At the BLYP level, the L10 NiCu(110) surface (space group #123) (7.1 Å film) shows a surface energy γ of 1.58 J m-2. According to PET-OMat-S (machine-learned potential), the Sc₂SeTe₂(11-20) surface (space group #187) (6.5 Å film) has a surface energy γ of 0.54 J m-2. According to PET-OMAD-S (machine-learned potential), the WTiO₄(010) surface (space group #65) (13.7 Å film) has a surface energy γ of 0.92 J m-2. At the PBEsol level, the Cu₂InAl₃(110) surface (space group #42) (4.3 Å film) shows a surface energy γ of 1.12 J m-2. At the PBE level, the PdNiSi₂(100) surface (space group #31) (6.8 Å film) shows a surface energy γ of 1.48 J m-2. According to r²SCAN, the TiSiO₄(010) surface (space group #65) (9.5 Å film) (remark: doubtful: it includes the strain energy of another functional's geometry) has a surface energy γ of 1.40 J m-2. At the BLYP level, the (001) surface of rock-salt ScP (space group Fm-3m) (8.0 Å film) (remark: doubtful: it includes the strain energy of another functional's geometry) shows a surface energy γ of 0.50 J m-2. At the SevenNet-0 (machine-learned potential) level, the delafossite PdCoO₂(11-20) surface (space group #166) (5.6 Å film) shows a surface energy γ of 0.66 J m-2.